DFT results

With HSE06, we obtain for a near-interface Si dangling bond (three N neighbours) with an extra H, Si3N4 on polar-face GaN (5.1 Å from the N-face GaN (000-1) interface (interface 2) into the amorphous Si3N4) (remark: one site in one model; a lower structure may be missing; a form with H as a separate proton is probably lower; not checked against measurements) a binding energy (positive if bound) relative to a free H atom (charge 0 before and after) of 4.00 eV and a binding energy (positive if bound) relative to a free H atom (Fermi level at the VBM of GaN) of 2.40 eV.

Calculations on the (V_O + H) complex near the SiO2/Si0.25Ge0.75(001) interface, Si0.25Ge0.75 relaxed (0.0 Å into the a-SiO2 from interface 1) with r2SCAN (remark: one site in one model; not checked against measurements) yield a binding energy (positive if bound) relative to a free H atom (charge 0 before and after) of 1.17 eV, a binding energy (positive if bound) relative to a free H atom (charge -1 before and after) of 4.33 eV, a binding energy (positive if bound) relative to a free H atom (Fermi level at the VBM of Si0.25Ge0.75) of 1.49 eV, a binding energy (positive if bound) relative to a free H atom (Fermi level at mid-gap of Si0.25Ge0.75) of 1.53 eV and a binding energy (positive if bound) relative to a free H atom (Fermi level at the CBM of Si0.25Ge0.75) of 1.77 eV.

With HSE06, we obtain for substitutional C on an O site with added H near the amorphous Al2O3/amorphous InGa3Zn2O8 interface (1.0 Å into the a-InGa3Zn2O8 from interface 1) (remark: one site in one model; includes a wider rearrangement of the stack; the passivant doesn't stay bonded at the defect; an unsure charge correction; not checked against measurements) a binding energy (positive if bound) relative to a free H atom (charge +3 before and after) of 2.58 eV.

Calculations on an O dangling bond (backed by one Si) with added H near the interface of amorphous SiO2 on monolayer MoS2 (3.4 Å into the a-SiO2 from interface 2) with r2SCAN+rVV10 (remark: one site in one model; a lower structure may be missing; the same calculation in HSE06 missed its lab check) yield a binding energy (positive if bound) relative to a free H atom (charge 0 before and after) of 5.49 eV, a binding energy (positive if bound) relative to a free H atom (Fermi level at the VBM of monolayer MoS2) of 5.49 eV, a binding energy (positive if bound) relative to a free H atom (Fermi level at mid-gap of monolayer MoS2) of 5.20 eV and a binding energy (positive if bound) relative to a free H atom (Fermi level at the CBM of monolayer MoS2) of 4.34 eV.

Calculations on C on O's site with added H near the interface of amorphous Al2O3 on amorphous InGaZn4O7 (6.6 Å into the amorphous InGaZn4O7 from interface 1) with HSE06 (remark: one site in one model; includes a wider rearrangement of the stack; the passivant doesn't stay bonded at the defect; not checked against measurements) yield a binding energy (positive if bound) relative to a free H atom (charge +2 before and after) of 1.66 eV, a binding energy (positive if bound) relative to a free H atom (charge +1 before and after) of 3.21 eV, a binding energy (positive if bound) relative to a free H atom (charge 0 before and after) of 2.82 eV, a binding energy (positive if bound) relative to a free H atom (charge -1 before and after) of 4.02 eV and a binding energy (positive if bound) relative to a free H atom (Fermi level at the CBM of amorphous InGaZn4O7) of 2.73 eV.

Calculations on Si on Ga's site with added H near the interface of Si3N4 on the polar faces of Al0.25Ga0.75N (3.2 Å from interface 1 on the Al0.25Ga0.75N side, metal-face Al0.25Ga0.75N(0001) in contact with Si3N4) with HISS (remark: one site in one model; not checked against measurements) yield a binding energy (positive if bound) relative to a free H atom (Fermi level at the CBM of Al0.25Ga0.75N) of 1.41 eV.

Calculations on Ge on Ga's site with added H near the interface of Al2O3 on GaN(0001) (depth 3.5 Å in the GaN, Ga-polar (0001) face against Al2O3, interface 1) with HSE06 (remark: one site in one model; the passivant doesn't stay bonded at the defect; its depth differs with its charge; not checked against measurements) yield a binding energy (positive if bound) relative to a free H atom (Fermi level at the VBM of GaN) of 4.04 eV and a binding energy (positive if bound) relative to a free H atom (Fermi level at mid-gap of GaN) of 2.43 eV.

Calculations on substitutional N on an O site with added H near the amorphous SiO2/amorphous InGaZnO4 interface (1.3 Å into the a-SiO2 from interface 1) with HISS (remark: one site in one model; the passivant doesn't stay bonded at the defect; not checked against measurements) yield a binding energy (positive if bound) relative to a free H atom (charge +1 before and after) of 4.73 eV and a binding energy (positive if bound) relative to a free H atom (Fermi level at the VBM of amorphous InGaZnO4) of 4.73 eV.